crystal & case & functional & remark & log10 of the forward rate constant from the adsorbed state (s⁻¹) at 250 °C \\
\hline
a-HfO2 slab with 6.7 surface OH per nm² & reaction Hf(NMe2)4 → HfC8H24N4(H)* (in which the surface's O-H bond parts, with what it took from the surface in brackets; Hf(NMe2)4 = tetrakis(dimethylamido)hafnium) at a full inhibitor layer of butanoic acid (bound by nPrCOOH + OH* → C4H7O2* + H2O; 5.0 per nm²), 1.19 nm² cell, gas at 10 Pa & transition-state theory on optB88-vdW//r2SCAN+rVV10 & not checked against measurements; a higher saddle may lie on the way; a surface atom is drawn up, over an unknown barrier; an unconfirmed saddle; one patch of a glass that a learned potential made; with estimated vibrations & -21.0 \\
bare Ru(0001) surface & reaction [C4H9S]* + Al(iBu)3 → iBu* + [C4H9S]Al(iBu)2 (Al(iBu)3 = triisobutylaluminium) at a full inhibitor layer of butanethiol (bound by BuSH → C4H9S* + ½ H2; 5.7 per nm²), less one molecule per cell,, 1.57 nm² cell, gas at 10 Pa & transition-state theory on optB88-vdW//r2SCAN+rVV10 & not checked against measurements; a higher saddle may lie on the way; an inhibitor lifts off the surface, over an unknown barrier; an unconfirmed saddle; with estimated vibrations & -5.9 \\
TiN(111) + 1 ML O (next-layer N sites) + 1/3 ML H (on O) & reaction CoCp(CO)2 → Co(C5H5)(CO)* + CO (CoCp(CO)2 = dicarbonyl(cyclopentadienyl)cobalt), 0.93 nm² cell, gas at 10 Pa & transition-state theory on optB88-vdW//r2SCAN+rVV10 & r2SCAN+rVV10 missed its lab check on sticking probabilities; a lower path may exist; a structure isn't fully relaxed; with estimated vibrations & -4.3 \\
bare Cu(111) surface & reaction AlHMe2 → AlHMe* + Me* (AlHMe2 = hydridodimethylaluminium) at a full inhibitor layer of aniline (bound by aniline → C6H6N* + ½ H2; 5.4 per nm²), 1.48 nm² cell, gas at 10 Pa & transition-state theory on optB88-vdW//r2SCAN+rVV10 & not checked against measurements; an inhibitor lifts off the surface, over an unknown barrier; from a constrained structure, not a true saddle; includes a rearrangement of the surface; other bonds change too; the inhibitors move aside, over an unknown barrier; the top may be a constrained point on the way into the layer; with estimated vibrations & 4.8 \\
bare W(110) & reaction [C4H9S]* + SiH2(NEt2)2 → NEt2* + [C4H9S]SiH2(NEt2) (SiH2(NEt2)2 = bis(diethylamino)silane) at a full inhibitor layer of butanethiol (bound by BuSH → C4H9S* + ½ H2; 6.1 per nm²), less one molecule per cell,, 1.48 nm² cell, gas at 10 Pa & transition-state theory on optB88-vdW//r2SCAN+rVV10 & not checked against measurements; from a constrained structure, not a true saddle; the reference layer relaxed to a lower form; with estimated vibrations & -33.0 \\
a-SiO2 slab with 4.1 surface OH per nm² & reaction [C2F3O2]* + HfCp(NMe2)3 → NMe2* + [C2F3O2]Hf(C5H5)(NMe2)2 (HfCp(NMe2)3 = (cyclopentadienyl)tris(dimethylamido)hafnium) at a full inhibitor layer of CF3COOH (bound by CF3COOH + OH* → C2O2F3* + H2O; 3.4 per nm²), less one molecule per cell,, 1.45 nm² cell, gas at 10 Pa & transition-state theory on ωB97M-V//r2SCAN+rVV10 & not checked against measurements; one patch of a glass that a learned potential made; the slab has a lower form; with estimated vibrations & -2.0 \\